- tetragonal ordered Sn₀.₂₅Ge₀.₇₅ (No. 115), ε_biax = +0.5% in the (001) plane: PET-OMAD-S (machine-learned potential) E_strain 0.316 meV atom⁻¹, average of the two in-plane principal stresses (tension taken as positive) 0.403 GPa
- trigonal sodium indium tin fluoride NaInSnF₆ (No. 149), ε_biax = +1% in the (0001) plane: PBEsol E_strain 0.496 meV atom⁻¹, average of the two in-plane principal stresses (tension taken as positive) 0.439 GPa
- cubic intermetallic MoMn₂Al (No. 225), -4.5% biaxial (001) strain at constant perpendicular cell length: MACE-MPA-0 (machine-learned potential) E_strain 85.39 meV atom⁻¹, average of the two in-plane principal stresses (tension taken as positive) -26.88 GPa
- triclinic OsSi₄P₄ (No. 1), under uniaxial strain of +3% in the [010] direction, other dimensions fixed: PET-OMat-S+D3(BJ) (machine-learned potential) E_strain 11.28 meV atom⁻¹, uniaxial stress (tension positive) 7.052 GPa
- tetragonal ordered Ba₀.₇₅Ca₀.₂₅Se (No. 123), uniaxially strained by -3% along [110]: r2SCAN E_strain 9.640 meV atom⁻¹, uniaxial stress (tension positive) -3.170 GPa
- wurtzite beryllium monoxide, +4.5% shear deformation between [11̄00] and [112̄0]: PBEsol+D3(BJ) E_strain 6.759 meV atom⁻¹, shear stress 7.128 GPa
- tetragonal tin silicide SnSi₂ (No. 141), ε_biax = +0.8% in the (110) plane: PET-MAD-S 1.6 (machine-learned potential) E_strain 1.048 meV atom⁻¹, average of the two in-plane principal stresses (tension taken as positive) 0.835 GPa
- monoclinic aluminum selenide Al₂Se₅ (No. 12), uniaxially strained by -2% along [010]: HSE06+D3(BJ) E_strain 3.080 meV atom⁻¹, uniaxial stress (tension positive) -2.139 GPa